Ba2YPd4Sn3 [P-4m2] was studied in r²SCAN, where its ħω_p (intraband, unscreened) equals 3.15 eV, its lowest unscreened intraband plasma energy over electric-field directions equals 1.69 eV, its energy of the lowest plasmon mode equals 11.70 eV, its quasi-static Q<sub>LSPR</sub> (−ε<sub>1</sub>/ε<sub>2</sub>) at 633 nm equals 0.32, its opaque-surface solar absorptance α<sub>sol</sub> equals 45 % and its T<sub>lum</sub> (film thickness 10 nm) equals 41 %.